Formula  Symmetry  System  Method  Remark  Result
hydroxylated (101) surface of α-cristobalite SiO2, 4.9 OH nm⁻², all single silanols  -  reaction O-Mn(iPr-amd)* + H2O + H2O → O-Mn(OH)* + HiPr-amd + H2O (co-reactant's ligand exchange; following O-H* + Mn(iPr-amd)2 → O-Mn(iPr-amd)* + HiPr-amd; the grafted Mn is bonded to one O and one OH of the surface; iPr-amd = N,N'-diisopropylacetamidinato), slab model with a 1.63 nm² lateral cell  r²SCAN+rVV10  not checked against measurements  E_ads of both co-adsorbed molecules before reaction (negative if bound) -1.38 eV; ΔE_rxn from the separated reactants to the separated products 0.68 eV; energy of the separated products relative to the separated reactants, at the best site found 0.50 eV; ΔE_rxn from the separated reactants to the adsorbed products, prior to desorption -1.49 eV; ΔE_des for release of both gas-phase products 2.17 eV
TiN(111), with a full layer of NH in the places of the next N  -  reaction N-H* + WF6 → N-WF5* + HF (first ligand exchange), 0.93 nm² cell  r²SCAN+rVV10  not checked against measurements; a structure isn't fully relaxed  ΔE_rxn from the separated reactants to the adsorbed products, prior to desorption 0.23 eV; product desorption energy 0.59 eV
hydroxylated m-HfO2(-111) with terminal and bridging OH coverages of 2.3 and 2.3 nm⁻²  -  surface O atom (bonded to H and Hf, and to Si of the adsorbate; 0.2 Å above the adsorbate-free surface's top heavy atom) beside intact adsorbed SiH2, adsorbed at a surface density of 0.76 × 10¹⁴ per cm²  r²SCAN ΔSCF on r²SCAN+rVV10 geometries  its lab check passed, but had no case like this  O 1s binding energy (referenced to the vacuum level of the adsorbate-free surface, calibrated to one measured line) 537.82 eV; XPS chemical shift of O 1s from the substrate component 2.62 eV; initial-state term of ΔEB(O 1s) relative to the substrate line 1.37 eV; O 1s final-state shift vs. the substrate line 1.25 eV
a-In-Ga-O (cation ratio In:Ga = 1:5)  -  O atom (bonded to 4 Ga at 1.92 to 2.10 Å), pristine, quenched model 7  HSE06 on r²SCAN geometries  such values missed their lab check; a learned potential made the glass  ¹⁷O C_Q -2.98 MHz
orthorhombic Ru2Si  Pnma  C_{i}-V_{Ru}, vacancy on the 4c Ru site whose nearest neighbor is Si at 2.44 Å, in a hole beside the vacant site  RPBE  not checked against measurements; only metastable, as the same atoms are lower as a pair  formation energy above that of the most favorable C site, at the Ru-rich extreme where the formation energy of a native defect falls to zero 1.29 eV; formation energy above that of the most favorable C site, at the Si-rich extreme where the formation energy of a native defect falls to zero 0.64 eV; defect formation energy relative to the lowest-energy C site, with chemical potentials halfway between their extremes 0.97 eV
the reaction Mo(PF3)2* → Mo(PF3)* + PF3* on Si-terminated Mo5Si3(110)  -  -  harmonic transition-state theory on optB88-vdW//rev-vdW-DF2  the same calculation in rev-vdW-DF2 missed its lab check on barriers; an earlier saddle may be higher  log10 of the forward rate coefficient in s⁻¹ at 200 °C -5.6; log10 of the forward rate coefficient in s⁻¹ at 300 °C -2.4; log10 of the forward rate coefficient in s⁻¹ at 400 °C -0.2
cubic W  Im-3m  Al solute atom at the (110) surface, unreconstructed vicinal (5 4 -1) surface, steps along [1-11], terrace width 11.6 Å, one Al per 8.2 Å of step length, Al adatom attached to the step  DFT (PBEsol)  converged only to about 0.04 eV  change in work function (Φ − Φ_clean) -0.02 eV
N replacing O near the interface of an amorphous Al2O3 layer on amorphous InGa3Zn2O8  -  z = 1.8 Å into a-Al2O3 (z = 0 at interface 1), bonding neighbors: 2 Al, 1 Ga  DFT (r2SCAN)  one site in one model; the glass itself may hold the carrier; the same calculation in HSE06 missed its lab check  E(+1/0) − EV, with EV of amorphous InGa3Zn2O8 0.86 eV
amorphous phase of In-Ga-Zn-O with 2:1:3 cation stoichiometry  -  O atom (bonded to 1 In, 2 Ga and 1 Zn; 3.32 Å from the defect) at two interstitial H from a split H2 (charge 0; as one H on metal and a hydroxyl; the metals nearest to either H are Zn at 1.7 Å, Zn at 1.8 Å, Zn at 2.2 Å, In at 2.6 Å and In at 2.8 Å)  HSE06 on r²SCAN geometries  such values missed their lab check; a learned potential made the glass  ¹⁷O C_Q 3.64 MHz
amorphous In-Zn oxide (In:Zn = 2:1)  -  O atom (of a hydroxyl; neighbours In at 2.28 Å (which has 6 O), In at 2.36 Å (6 O), In at 2.53 Å (4 O); H at 0.995 Å; 0.99 Å from the defect) at interstitial H (charge -1; as a hydroxyl; nearest metals In at 2.4 Å, In at 2.7 Å, In at 2.7 Å, In at 2.8 Å and Zn at 2.8 Å)  HSE06 ΔSCF on r²SCAN geometries  a learned potential made the glass; the structure isn't a minimum in HSE06; it may ionize in a larger cell; metals trap two of the electrons, and in HSE06 such forms are almost never as stable as charge +1; without the cell's charged background, about 0.2 eV higher per unit of positive charge  O 1s core-level binding energy shift relative to the O average in the defect-free film 0.51 eV
V/1H-MoTe2 free-standing monolayer with one Te2 double vacancy, both Te atoms of a column removed (one V atom)  -  -  HSE06+rVV10 on r²SCAN+rVV10 geometries  not checked against measurements; leaving the opening costs more  ΔE‡ for passage through the sheet, relative to the landing site 0.60 eV
initially bare Si0.5Ge0.5(100), with buckled dimers (p(2×2)), after adsorbing 6.5 HF per nm²  -  removal of one surface atom as GeH(g), 1.23 nm² cell  r²SCAN+rVV10  not checked against measurements; a rebuilt layer, which a real surface needn't reach; an upper bound; one random arrangement of the alloy  energy required for removal at the least strongly held site found, any ligands being taken from the surface 4.94 eV
protonolysis reaction TiClI3(g) + HCl(g) → TiCl2I2(g) + HI(g)  -  -  ωB97X-D3(BJ)  -  r_Ti–Cl (new bond in product 1) 2.15 Å; MBO of the newly formed Ti–Cl bond in product 1 1.22; Hirshfeld partial charge on the Ti atom of the first product 0.29 e; r(H–I) for the bond formed in the second product 1.61 Å; MBO of the newly formed H–I bond in product 2 0.99
Ge(100)-(2×1), with one SH and one H on each dimer, and every SH on the same side of the row  -  band of the antisymmetric Hf-Cl stretch of Cl bonded to Hf (one mode per cell) at the reacting site after the step S-H* + HfCl4 → S-HfCl3* + HCl, 1.3 nm² cell  r²SCAN+rVV10  the product may have lower forms  mean length of the bonds involved in the stretch 2.385 Å; Cartesian harmonic force constant k coupling the two atoms along their bond 9.9 eV/Å²
aqueous-phase oxidation of SiF3-SiH(SiH3)2 (a model cluster for silicon) by HO2⁻ at the Si-Si bond  -  microsolvated by 3 additional H2O, c(etchant) = 1 mol/L, oxidation in multiple steps  ωB97M-V/C-PCM//B3LYP-D4  this method missed its lab check; another path, with a much lower barrier, may be taken instead  activation free energy at 25 °C (largest rise from the reactants or any earlier minimum) 44.9 kJ/mol; log10 of the Eyring rate constant per bond (s⁻¹) at 25 °C and 1 M etchant 4.9
cubic ordered In0.25Al0.75As  P-43m  Gd_{Al} center, ordered alloy  r²SCAN with HSE06 band edges  -  only thermodynamically stable charge state 0.00 e